Calculated properties

When an O atom (bonded to 3 Ga at 1.88 to 1.95 Å) in amorphous In-Ga oxide (In:Ga = 1:5) (defect-free, quenched sample 4) is calculated with r2SCAN (remark: such values missed their lab check; a learned potential made the glass), the C_Q (e²qQ/h) of ¹⁷O is 3.12 MHz and the quadrupolar asymmetry parameter η$_{Q}$ is 0.69.

When an O atom (neighbours Ga at 1.81 Å (which has 4 O), Ga at 1.86 Å (4 O), In at 2.21 Å (4 O); 2.58 Å from the defect) at an O vacancy holding two H (charge 0; as two H on metals; the missing O was bonded to 1 In, 1 Ga and 1 Zn; nearest metals Zn at 1.8 Å, Ga at 2.1 Å, In at 2.6 Å, Ga at 3.1 Å and Ga at 3.2 Å) in a-In–Ga–Zn–O with cation ratio In:Ga:Zn = 1:2:1 is calculated with LAK on r2SCAN geometries (remark: such values missed their lab check; a learned potential made the glass), the C_Q (e²qQ/h) of ¹⁷O is 5.54 MHz and the quadrupolar asymmetry parameter η$_{Q}$ is 0.55.

We ran ωB97M-V//ωB97X-D3(BJ) on gaseous YEt2(NH2) (name: amidodiethylyttrium) (remark: not checked against measurements) and found that its vertical ionization potential is 7.85 eV, its adiabatic ionization energy (rearranged cation) is 7.03 eV, its electron affinity (adiabatic, anion rearranged) is 0.28 eV and its vertical detachment energy of the rearranged anion is 0.65 eV.

We ran HSE06 on Si at the Hf position complexed with Al at the Hf position in ordered Hf$_{0.5}$Zr$_{0.5}$O$_{2}$ (Pc) (polar orthorhombic phase, Hf and Zr in alternate (001) planes, charge 0, spin 1/2, about C1 symmetry, nucleus: O with 2 Hf at 2.04 to 2.13 Å and 1 Zr at 2.15 Å, 4.85 Å from the atom with the most spin) (remark: a lower, rearranged state exists) and found that its site-projected net spin of p character (PAW sphere) is 0.013 electrons.

We ran HISS on a near-interface O vacancy with incorporated H in the SiO$_{2}$/Si(001) stack (0.5 Å into the amorphous SiO2 from interface 1) (remark: one site in one model; not checked against measurements) and found that its binding energy E$_{b}$ referenced to an isolated H atom, positive for a bound state, with the defect charge unchanged at +1 is 4.49 eV, its binding energy E$_{b}$ referenced to an isolated H atom, positive for a bound state, with the defect charge unchanged at 0 is 1.16 eV, its H detachment energy to a free atom (electron chemical potential at the Si valence band top, positive if bound) is 2.29 eV, its binding energy relative to an isolated H atom with the Fermi level at Si midgap (positive = bound) is 1.59 eV and its BE relative to gas-phase atomic H (E$_{C}$ − E$_{F}$ = 0 in Si, positive = favorable binding) is 1.20 eV.

We ran rev-vdW-DF2 on the bond scission of adsorbed CH$_{2}$NH that gives CH$_{2}$* and NH* on the Al-terminated (10$\bar{1}$1) surface of Ni$_{2}$Al$_{3}$ (remark: this method missed its lab check) and found that its intrinsic activation energy of the surface step, from the adsorbed reactant is 1.38 eV and its E$_{a}$,app (from the gas-phase reactant) is -1.24 eV.

When a Ga atom (with a share of the trapped electrons; neighbours O at 1.87, 1.87 and 1.89 Å; nearest metal Ga at 2.50 Å; 1.58 Å from the defect) at an O vacancy with one H 2.3 Å away (charge -1; as H on metal; the missing O was bonded to 2 Ga and 1 Zn; the metals nearest to the vacant site are Ga at 1.6 Å, Ga at 1.8 Å, Zn at 2.5 Å, Zn at 2.9 Å and Zn at 3.3 Å) in amorphous gallium zinc oxide with an atomic Ga:Zn ratio of 1:5 is calculated with HSE06 on r2SCAN geometries (remark: such values missed their lab check; a learned potential made the glass; metals trap two of the electrons, and in HSE06 such forms are almost never as stable as charge +1), the C_Q (e²qQ/h) of ⁷¹Ga is -12.8 MHz and the quadrupolar asymmetry parameter η$_{Q}$ is 0.47.

We ran LAK ΔSCF on r2SCAN geometries on a hydroxyl's O at interstitial H (charge -1; with two electrons trapped on metals) in underdense amorphous InGaZnO$_{4}$ of density 4.75 g/cm³ (remark: a learned potential made the glass; without the cell's charged background, about 0.2 eV higher per unit of positive charge; some sites may ionize in a larger cell; some sites aren't minima in HSE06; some sites include a lasting rearrangement of the glass; most sites are probably less stable than at charge +1) and found that its O 1s XPS binding energy shift from the oxygen average of the defect-free film, mean of the 7 sites coordinated to 1 In and 1 Zn is 0.74 eV and its O 1s XPS binding energy shift from the oxygen average of the defect-free film, mean of the 4 sites coordinated to 1 In and 2 Zn is 1.66 eV.

When an In atom (bonded to 5 O; to 6 O without the defect; 2.56 Å from the defect) at an O vacancy holding one H (charge -1; as H on metal; the missing O was bonded to 2 In and 1 Zn; nearest metals In at 1.7 Å, Zn at 1.8 Å, In at 2.6 Å, Zn at 2.8 Å and In at 3.0 Å) in amorphous indium zinc oxide with an atomic In:Zn ratio of 1:5 is calculated with r2SCAN (remark: not checked against measurements; a learned potential made the glass; it may ionize in a larger cell; metals trap two of the electrons, and in HSE06 such forms are almost never as stable as charge +1; without the cell's charged background, about 0.2 eV higher per unit of positive charge; with the core hole its sign may differ), the initial-state contribution to the In 1s binding energy shift from the average over In atoms in the defect-free film is -0.20 eV and the defect-induced initial-state shift in the In 1s binding energy of the same atom is 0.20 eV.

We ran r2SCAN+rVV10 on a surface O atom (bonded to H and Hf, and to Ta of the adsorbate; donating an H bond to O; 0.1 Å below the adsorbate-free surface's top heavy atom) beside intact adsorbed Ta(NMe2)5 on amorphous HfO$_{2}$ with 6.7 OH groups/nm² (coverage 0.84 per nm²) (remark: one small patch, and a learned potential made the glass; a bond of the surface opens) and found that its interatomic distance between bonded O and H atoms is 1.02 angstrom, its interatomic distance between bonded O and Hf atoms is 2.09 angstrom, its length of the O-Ta bond to the adsorbed species is 2.05 angstrom and its r(H···O) as hydrogen-bond donor is 1.48 angstrom.

When the reaction SiH3SiH* → SiH3* + SiH* on Si/Ti-terminated Ti5Si3(0001) is calculated with rev-vdW-DF2 (remark: this method missed its lab check; the program warned about an electronic state; an earlier saddle may be higher), the intrinsic activation energy of the surface step, from the adsorbed reactant is 0.23 eV.

We ran PBEsol on the band of the symmetric Mo-C stretch of C bonded to three Mo, O and W (mixed with the skeletal bend at C bonded to three Mo, O and W; the higher in wavenumber of 2 such; one mode per cell) at the reacting site after the step W(CO)6 → W(CO)5* + CO* on adsorbate-free Mo(110) (1.1 nm² cell) (remark: such values missed their lab check in r2SCAN+rVV10; the product may have lower forms) and found that its harm. freq. is 540 cm^-1.

We ran HSE06 on an As vacancy near the interface of pseudomorphic In0.5Ga0.5As on InP(001) (6.6 Å into the In0.5Ga0.5As from interface 1, at a site bonded to 2 Ga + 2 In) (remark: one site in one model; this method missed its lab check) and found that its isotropic 69Ga hyperfine parameter at the most spin-polarized atom in charge state 0 is 1967.0 MHz.

We ran r2SCAN on HSE06 geometries on interstitial Mo in 4H-silicon carbide (P6$_{3}$mc) (4H polytype, charge +2, spin 1, about Cs symmetry, nucleus: C with 4 Si at 1.86 to 2.07 Å and 1 Mo at 2.13 Å, 2.13 Å from the atom with the most spin) (remark: the ground state is unsure) and found that its net spin within the atom's Voronoi cell is 0.181 electrons.

We ran HSE06 ΔSCF on r2SCAN geometries on an In atom (neighbours O at 2.05, 2.09, 2.11, 2.16 and 2.24 Å; nearest metal In at 3.13 Å; 3.68 Å from the defect) at an O vacancy (charge +2; the missing O was bonded to 3 In and 1 Ga; nearest metals Ga at 2.0 Å, In at 2.3 Å, In at 2.4 Å, In at 2.9 Å and In at 3.5 Å) in a-In–Ga–Zn–O with cation ratio In:Ga:Zn = 10:1:1 (remark: not checked against measurements; a learned potential made the glass; includes a lasting rearrangement of the glass; without the cell's charged background, about 0.2 eV higher per unit of positive charge) and found that its XPS chemical shift ΔE$_{b}$ of the In 3d level relative to its mean in the defect-free film is 0.00 eV.

We ran r2SCAN+rVV10 on a surface O atom (bonded to Si, and to Mg of the adsorbate; 0.3 Å below the adsorbate-free surface's top heavy atom) beside the adsorbed product of the step O-Mg(EtCp)* + O3 → O-Mg(EtCpO3)* (earlier: Mg(EtCp)2 binds at O-H and loses EtCp as EtCpH) on α-cristobalite SiO2(101) with 4.9 single silanols per nm² (coverage 0.61 per nm²) (remark: the product may have lower forms) and found that its interatomic distance between bonded O and Si atoms is 1.58 angstrom and its length of the O-Mg bond to the adsorbed species is 1.92 angstrom.

When an ordered monolayer of the amine C18H39N (R-NH2 → RNH2*, R = octadecyl) on bare Ag(111) (3.97 molecules per nm², 2 per cell) is calculated with r2SCAN+rVV10 on rev-vdW-DF2 geometries (remark: not checked against measurements; not every molecule is bonded to the surface), the reaction energy per molecule relative to the uncoated surface and gas-phase molecules (negative = favorable) is -2.05 eV.

When SiFCH$_{3}$* → CH$_{3}$* + SiF* on Pt(111) is calculated with optB88-vdW//rev-vdW-DF2 (remark: not checked against measurements), the reaction energy with each species adsorbed separately is -0.18 eV.

We ran r2SCAN on a near-interface Ge vacancy in SiO$_{2}$/Si$_{0.5}$Ge$_{0.5}$(001) (Si$_{0.5}$Ge$_{0.5}$ pseudomorphic to Si) (2.0 Å into the Si0.5Ge0.5 from interface 2, at a site bonded to 1 Ge + 3 Si, Fermi level at the VBM of Si0.5Ge0.5, against Ge) (remark: one site in one model; a nearby site is lower; a lower state of another sort isn't counted; the defect moves or rebonds away from this site; includes a wider rearrangement of the stack; not checked against measurements) and found that its defect formation energy E$_{f}$ for q = -2 is 3.44 eV.

When an O atom (bonded to 3 In and 1 Zn at 2.00 to 2.36 Å) in a-In–Ga–Zn–O with cation ratio In:Ga:Zn = 4:1:1 (defect-free, quenched sample 6) is calculated with HSE06 on r2SCAN geometries (remark: such values missed their lab check; a learned potential made the glass), the C_Q (e²qQ/h) of ¹⁷O is 2.99 MHz.

We ran r2SCAN on amorphous indium silicon oxide (In:Si = 5:1 in atomic ratio) with interstitial hydrogen (mean over samples, Fermi level at the conduction band minimum, against ½H2) (remark: a learned potential made the glass; not checked against measurements) and found that its lowest defect formation energy over all sites, charge state +1 is -1.44 eV and its E$_{form}$ at the most stable site (q = -1, hydride only for q = -1) is 0.81 eV.

When aqueous Si-O scission with OH⁻ as the etching species (SiF$_{3}$-OSi(OH)$_{3}$ cluster for SiO$_{2}$) (1 further explicit water, etchant at 1 mol/L, associative path) is calculated with ωB97M-V/C-PCM//B3LYP-D4 (remark: this method missed its lab check; with so few waters the barrier may be far off), the Δ‡G at 25 °C (greatest increase from the reactants or any preceding local minimum) is 88.9 kJ mol⁻¹ and the log10(k$_{Eyring}$/s⁻¹) per bond at 25 °C with 1 mol/L etchant is -2.8.

When one S atom on free-standing graphene with a six-atom hole (one ring) whose 6 rim atoms are replaced by O is calculated with RPBE-D3(0) on r2SCAN+rVV10 geometries (remark: r2SCAN+rVV10 missed the one such barrier measured; partly strain, at r2SCAN+rVV10's lattice constant), the relative energy of the penetration transition state, pristine-sheet adatom reference is 0.85 eV.

When gaseous BCl2(NMe2) (name: dichloro(dimethylamino)borane) is calculated with G0W0@ωB97X-D3(BJ)//ωB97X-D3(BJ) (remark: not checked against measurements), the ionization energy of occupied level 14, counted from the highest, degenerate levels grouped is 21.9 eV, the ionization energy of occupied level 15, counted from the highest, degenerate levels grouped is 23.6 eV, the ionization energy of occupied level 16, counted from the highest, degenerate levels grouped is 25.0 eV, the ionization energy of occupied level 17, counted from the highest, degenerate levels grouped is 25.8 eV and the ionization energy of occupied level 18, counted from the highest, degenerate levels grouped is 29.0 eV.

We ran RPBE on thorium diffusion along the Σ5 (310)[001] symmetric tilt grain boundary in fcc iridium (remark: the same calculation in r2SCAN missed its lab check) and found that its relative energy of substitutional Th, referenced to the most stable Th state there is 0.00 eV, its energy difference between the substitutional Th–vacancy pair on Ir sites and the most stable state of Th there is 0.66 eV and its Th interstitial(cy) energy relative to the Th ground-state configuration there is 1.11 eV.

When a Mg vacancy defect complexed with Sc at the Mg position in rocksalt magnesium oxide (charge -1, atom: Sc with 6 O at 2.03 to 2.19 Å, part of the defect) is calculated with r2SCAN ΔSCF (remark: such values missed their lab check, which had only other elements), the ΔE$_{B}$(Sc 2p) relative to Sc_Mg (q = +1) is -0.93 eV, the initial-state component of the Sc 2p XPS chemical shift, referenced to scandium substituting for magnesium in the +1 charge state is -0.93 eV and the Sc 2p XPS shift due to final-state effects (referenced to scandium substituting for magnesium in the +1 charge state) is 0.00 eV.

We ran transition-state theory on PBEsol with r2SCAN+rVV10's prefactor on one adsorbed Nb atom on an Au(111) substrate (remark: the same calculation in r2SCAN+rVV10 missed its lab check on barriers; the adatom is metastable, as it's lower once it enters or rearranges the surface; only a scale, as the barrier is under 3 kT) and found that its per-path rate constant for hopping in the lowest-barrier direction at 25 °C is 3.8e+11 s⁻¹, its per-path rate constant for hopping in the lowest-barrier direction at 100 °C is 5.9e+11 s⁻¹, its per-path rate constant for hopping in the lowest-barrier direction at 250 °C is 9.7e+11 s⁻¹ and its per-path rate constant for hopping in the lowest-barrier direction at 400 °C is 1.3e+12 s⁻¹.

When a freestanding 0.59-nm-diameter nanowire oriented along the [100] direction of triniobium aluminide (Nb$_{3}$Al) (Pm$\bar{3}$n) (8 atoms per repeat, as Al2Nb6) is calculated with r2SCAN (remark: magnetic here, unlike the bulk, perhaps spuriously), the mean relative bond-length change Δd/d$_{0}$ on relaxing the ideal bulk-truncated structure is -4.8 % and the max. NW cross-sectional width (nucleus to nucleus) is 4.7 angstrom.

We ran HSE06 on r2SCAN geometries on an O atom (bonded to 2 In and 2 Zn; 2.62 Å from the defect) at an O vacancy with one H 2.2 Å away (charge -1; as H on metal; the missing O was bonded to 3 In and 1 Ga; the metals nearest to the vacant site are Ga at 1.6 Å, In at 2.2 Å, In at 2.5 Å, In at 2.5 Å and Ga at 3.4 Å) in a-In–Ga–Zn–O with cation ratio In:Ga:Zn = 2:1:2 (remark: such values missed their lab check; a learned potential made the glass; it may ionize in a larger cell; metals trap two of the electrons, and in HSE06 such forms are almost never as stable as charge +1) and found that its C_Q (e²qQ/h) of ¹⁷O is 2.41 MHz.

We ran RPBE//r2SCAN+rVV10 on the reaction HI(g) → I(surface) + 1/2 H2(g) on InP(110) slab, initially bare, with I surface coverage of 2.7 atoms per square nanometre (1.47 nm² cell) (remark: r2SCAN+rVV10 missed its lab check on metals; a rebuilt layer, which a real surface needn't reach) and found that its mean energy change of the reaction on going from zero to this coverage is -0.89 eV.

When Be on Ga's site next to a vacancy of As in zinc-blende GaAs (F-43m) (net spin 1 μB at charge +1 and 0 μB at charge 0, in a metastable form at charge +1 and 0) is calculated with HSE06 (remark: one charge is never the lowest (negative U)), the ΔQ (+1/0) is 9.49 amu^½ Å and the max. atomic displacement, +1/0 is 0.85 angstrom.

We ran DD-r2SCAN on interstitial W in sapphire (aluminum oxide) (net spin 0 μB at charge +4 and 1 μB at charge +3) (remark: the same atoms are lower as another defect; a lower electronic state was found; one charge is never the lowest (negative U); the spin is unsure; it has rearranged away from the named sites; such values missed their lab check) and found that its E$_{em}$ for electron capture at q = +4 (vertical, if radiative) is 4.91 eV, its vertical optical ionization energy, electron to the conduction band, initial charge state +3 is 7.50 eV, its vertical luminescence energy for valence-band hole capture, initial defect charge +3 is 2.65 eV and its Franck-Condon photoionization energy for hole release from charge +4 is 5.23 eV.